Q: What does GGA-PBEsol give for Sr<sub>2</sub>ZnO<sub>2</sub>Br<sub>2</sub> in C2/m, No. 12 (under biaxial strain of +1% in the (100) plane)?
A: The energy relative to the unstrained cell is 0.861 meV/atom and the mean in-plane stress, positive in tension is 0.635 GPa.

Task: estimate the GGA-PBEsol result for Zr<sub>2</sub>Ti<sub>3</sub>Ir in R-3m, No. 166.
Answer: volume 18 Å³/atom

Task: estimate the MS2 result for BaCo<sub>2</sub>B<sub>2</sub> in I4/mmm, No. 139 (remark: doubtful: it includes the strain energy of another functional's geometry).
Answer: energy of formation -0.1 eV/atom

Task: estimate the HSE result for ordered GeSe<sub>0.25</sub>Te<sub>0.75</sub> in Cmmm, No. 65.
Answer: calculated smallest direct gap 0.340 eV